Formula, Space group, Method, Remark, Density of states within about 0.2 eV of the Fermi level [states/eV per atom]
HfMo₂N₄V, "P3m1, no. 156", r2SCAN-L, "doubtful: the average over energy may be far from the value at the Fermi level itself, and can even change the other way", 0.464
BaSr₄Y₄, "I4/mmm, no. 139", DFT (PBEsol), -, 1.824